Compound, Space group, Case, Method, Remark, Substitutional energy [eV]
Ta2WN3, P3, "Hf substituting for W, 1 in 6", optB88-vdW, doubtful: it includes the strain energy of another functional's geometry, -4.54
monoclinic ZnN4H8Cl2, C2/m, "point defect Br_{Cl}, site fraction 1/6", r2SCAN+D4, -, 0.33
Ti2AgAl3, P3m1, "Hf substituting for Ti (site 2 of 2), 1 in 8", GGA-PBEsol, -, 0.18
In4GaP2As3, C2, "Hg substituting for In (next to 3 As and 1 P), 1 in 12", r2SCAN+D4, doubtful: it includes the strain energy of another functional's geometry, 1.68
TlSe-type InTe, -, "point defect Zn_{In} (4-fold site), site fraction 1/16", r2SCAN+rVV10, doubtful: it includes the strain energy of another functional's geometry, 0.23
In2Ga2PAs3, Amm2, "Pb substituting for In, 1 in 8", r2SCAN+rVV10, doubtful: it includes the strain energy of another functional's geometry, 1.60
tetragonal V3W, P4/mmm, "point defect Nb_{W}, site fraction 1/8", r2SCAN meta-GGA, -, 0.44
monoclinic Al6P2As3Sb, Pm, "point defect Si_{P} (site 2 of 2), site fraction 1/8", optB86b-vdW, doubtful: it includes the strain energy of another functional's geometry, 2.17
HfNb3O6, R-3, "Se substituting for O (3-fold site), 1 in 24", SevenNet-0+D3(BJ) (machine-learned potential), -, 4.08
triclinic VMo2S4, P-1, "point defect W_{Mo}, site fraction 1/8", GGA-PBEsol, -, 0.41
hexagonal Hf2S, P63/mmc, "point defect Nb_{Hf}, site fraction 1/16", GGA-PBEsol, -, 0.87
rhombohedral SnGe3Te4, R3m, "point defect Hg_{Ge}, site fraction 1/12", GGA-PBEsol, -, 0.10
orthorhombic BaCaZnSe3, Cmcm, "point defect La_{Ba}, site fraction 1/6", r2SCAN meta-GGA, -, 1.28
tetragonal Rb2MgMnF6, P4/mmm, "point defect Zn_{Mg}, site fraction 1/4", r2SCAN+rVV10, not the ground state, 3.64
orthorhombic Ti5Si2Bi, Fmmm, "point defect As_{Si}, site fraction 1/8", DFT-LDA, doubtful: it includes the strain energy of another functional's geometry, -0.56
tetragonal Ba3Mg4Zn4, I-42m, "point defect K_{Ba}, site fraction 1/9", HSE06 hybrid DFT, -, 0.91